{"compound": "Ga vacancy near the interface of amorphous Al2O3 on β-Ga2O3(-201)", "system": "2.3 Å on the β-Ga2O3 side of interface 1", "method": "HSE06", "remark": "one site in one model; shallow levels aren't counted; includes a wider rearrangement of the stack", "equilibrium charge state for E_F at E_V of β-Ga2O3 [e]": 2, "stable defect charge with Fermi energy at the conduction band bottom of β-Ga2O3 [e]": -3}
{"compound": "W on Ga's site with added H near the interface of amorphous SiO2 on β-Ga2O3(-201)", "system": "2.6 Å into the β-Ga2O3 from interface 1", "method": "TASK", "remark": "one site in one model; shallow levels aren't counted; includes a wider rearrangement of the stack; its depth differs with its charge", "equilibrium charge state for E_F at E_V of β-Ga2O3 [e]": 4, "stable defect charge with Fermi energy at the conduction band bottom of β-Ga2O3 [e]": 0.00}